Calculated properties

DFT-HSE06 predicts that an N vacancy with added S near the interface of SiO2 on the polar faces of GaN (1.3 Å into the GaN from interface 1, the Ga face, (0001), of GaN against SiO2) (remark: one site in one model; the defect moves or rebonds away from this site; includes a wider rearrangement of the stack; not checked against measurements) has a binding energy Eb referenced to an isolated S atom, positive for a bound state, with the defect charge unchanged at 0 of 4.73 eV, a binding energy Eb referenced to an isolated S atom, positive for a bound state, with the defect charge unchanged at -1 of 4.57 eV and an Eb vs. free S atom (EF = Ec of GaN, > 0 if bound) of 4.57 eV.